Calculated properties

HgBe7Te8 [P1] by HSE06 hybrid DFT → computed band gap 2.4 eV
Ga2 In1 S4 [#44], start: r²SCAN by GW (G0W0 from r²SCAN) → computed band gap 3.3 eV
KLaTe2 [I4/mcm] by r²SCAN+rVV10 → computed band gap 1.5 eV
Lu5Si9N17 [P-42m] by r2SCAN meta-GGA → computed band gap 2.6 eV
Al1 Ca1 La1 O6 Ti1 [#146] by HSE06 hybrid DFT → computed band gap 4.8 eV
ZnSnF4 [C2/c] by DD-RSH-CAM with spin-orbit coupling → computed band gap 5.5 eV
Se4 Sn2 Zr1 [#55] by HSE06 hybrid DFT → computed band gap 1.0 eV
Na2PtCuSn2 [P21/m] by r2SCAN meta-GGA → computed band gap 0.0 eV
post-perovskite CaPtO₃ by HSE06 hybrid DFT → computed band gap 3.1 eV
K1 Nb1 O9 Si3 [#188] by G0W0 with spin-orbit coupling → computed band gap 6.4 eV
Mn1 O4 W1 [#13] by HSE06 hybrid DFT → computed band gap 3.2 eV
Bi4 Cl3 Nb1 O7 [#8] by HSE06 hybrid DFT → computed band gap 2.3 eV
As2 Ni1 S2 Sr3 [#63] by HSE06 hybrid DFT → computed band gap 1.1 eV
Ho2 O14 S2 Te2 Zn1 [#2] by HSE06 hybrid DFT (remark: 4f levels left out) → computed band gap 5.9 eV
Nb1 O14 Rb4 Sr2 Ta3 [#38] by r2SCAN meta-GGA → computed band gap 2.3 eV
Na3 O4 Ta1 [#62] by r²SCAN+rVV10 → computed band gap 4.7 eV
ilmenite-type ZnTiO₃ by HSE06 hybrid DFT → computed band gap 4.9 eV [expt.: band gap = 3.1 eV]
NdAuS2 [R-3m] by r²SCAN+rVV10 (remark: 4f levels left out) → computed band gap 2.0 eV
N3 Nb1 V1 [#63] by r2SCAN meta-GGA → computed band gap 0.0 eV
K2TiO2(O2) [C2/c] by HSE06 hybrid DFT → computed band gap 5.0 eV
CmIn₃₁As₃₂ [#215] by HSE06 hybrid DFT → computed band gap 0.5 eV
I1 S1 Sb1 [#164] by r²SCAN+D4 → computed band gap 1.5 eV [expt.: I1 S1 Sb1 (phase not stated): band gap = 1.84 eV (indirect, microrods)]
RbNb4O10 [P21/c] by r2SCAN meta-GGA → computed band gap 0.0 eV
Cu1 Hf3 O24 V8 [#2] by HSE06 hybrid DFT → computed band gap 2.1 eV
Cs2Be7FeHf8Te8 [P1] by r²SCAN+rVV10 → computed band gap 0.0 eV
La2 O4 [#12] by HSE06 hybrid DFT → computed band gap 5.3 eV
C9 Mo2 Nb9 [#2] by r2SCAN meta-GGA → computed band gap 0.0 eV
Ca2Ta2O7 [Fd-3m] by r²SCAN+rVV10 → computed band gap 2.8 eV
As3 Cs1 O6 [#4] by HSE06 hybrid DFT → computed band gap 4.9 eV
Mo1 Nb2 O8 [#63] by r²SCAN+rVV10 → computed band gap 1.5 eV
I1 Mg2 P1 [#164], start: r²SCAN by GW (G0W0 from r²SCAN) → computed band gap 3.8 eV
Au1 N1 Sc2 [#166] by HSE06 hybrid DFT → computed band gap 0.0 eV